Simulation summary

HfRu₂Sb₂ [I4/mmm] | HSE06 hybrid DFT (remark: without LO-TO splitting) | highest zone-center phonon 288 cm⁻¹
BiInO₄ [P2/c], with the lattice vectors of YBiO₄ | HSE06 hybrid DFT | computed band gap 0.81 eV
BaPbW2O6 [Fm-3m] | AM05 | density of states within about 0.4 eV of the Fermi level 0.371 states/eV per atom | highest zone-centre vibration of the computed cell 713.5 cm⁻¹
AuGa₃Sr₂ [P6̄m2] | r2SCAN meta-GGA | phonon-limited resistivity at 300 K 39.2 μΩ cm
Co₂Ge₂Y [Fmmm] | DFT (PBEsol) | density of states within about 0.4 eV of the Fermi level 0.705 states/eV per atom
Mg2Cd3Te5 [I-4m2], +1.6% uniaxial strain along [100] | r2SCAN meta-GGA | energy relative to the unstrained cell 1.064 meV/atom | uniaxial stress, positive in tension 0.611 GPa
GaMnV [I4mm] | HSE06 hybrid DFT | volume 12.4 Å³ per atom
Ir2NiAg2 [R-3m] | DFT (PBEsol) | magnetic moment 0.04 μB per atom
CdHgSe₄Zn₂ [P3m1], P = 2 GPa | HSE06 hybrid DFT | computed band gap 1.14 eV
CaO [P63/mmc], +1.5% biaxial strain in the (0001) plane | DFT-LDA | lowest optical phonon at the zone centre (negative if imaginary) 185.7 cm⁻¹ | mean electronic relative permittivity 3.942 | long-wavelength refractive index (mean over directions) 1.985 | birefringence (extraordinary less ordinary index) 0.040; vs expt.: unstrained CaO (lime, Fm-3m): refractive index = 1.84 (average index); unstrained CaO (rock-salt, Fm-3m): electronic permittivity = 3.3
W3SSe5 [P3m1] | rVV10 (remark: without LO-TO splitting) | highest zone-center phonon 342 cm⁻¹
Al₃BN₄ [P4̄3m], P = 6 GPa | rMGGAC | computed smallest direct gap 4.204 eV
CaCd₃F₈ [Pm3̄m] | r2SCAN meta-GGA | shear modulus (Hill average) 37.02 GPa | Young's modulus (Hill average) 99.67 GPa | highest zone-centre vibration of the computed cell 405.5 cm⁻¹ | energy of mixing from CaF2 and CdF2 in the Fm-3m structure 1.697 meV/atom | Poisson's ratio (Hill average) 0.346 | longitudinal speed of sound in a polycrystal 5.332 km/s
CoGaRuTi [F4̄3m], P = 4 GPa | rSCAN | density of states within about 0.2 eV of the Fermi level 0.112 states/eV per atom
AlAs₅BGa₃ [Imm2] | HSE06 hybrid DFT | computed band gap 1.30 eV
orthorhombic SSn [Pnma], -1.2% (010) biaxial strain | optB88-vdW | computed smallest direct gap 1.198 eV; vs expt.: unstrained SSn (orthorhombic, Pnma): smallest direct gap = 1.3 eV (approximate)
GeMn₂ [P6₃/mmc] | r2SCAN meta-GGA | density of states within about 0.2 eV of the Fermi level 0.501 states/eV per atom | spin polarisation near the Fermi level -23.37 % | largest spin moment on one atom 3.460 μB
In₅PSb₄ [R3m], +3% (0001) biaxial strain | HSE06 hybrid DFT (remark: doubtful: the gap is so narrow that the bands may be crossed or inverted) | computed band gap 0.14 eV
Cu₅PdV₂ [C222] | r2SCAN meta-GGA (remark: not the ground state; doubtful: the cell and its end members may not have kept one structure) | energy of mixing from VPd3 and VCu3 in the I4/mmm structure -38.44 meV/atom
CsHgNaSe₂ [I4̄m2] | vdW-DF-C09 | computed band gap 0.65 eV
ZrCuIn [F-43m] | GAM | lowest optical phonon at the zone centre (negative if imaginary) 175.9 cm⁻¹
C₃N₆Y₂ [C2/m], +2.4% (001) biaxial strain | DFT (PBEsol) (remark: without LO-TO splitting) | highest zone-center phonon 2065 cm⁻¹
ZrTiAg [I4mm], +1% uniaxial strain along [100] | TM | volume 18.9 Å³ per atom
N₂NbTa [Fmmm] | MS0 (remark: doubtful: the cell and its end members may not have kept one structure) | energy of mixing from NbN and TaN in the Pm-3m structure -4.526 meV/atom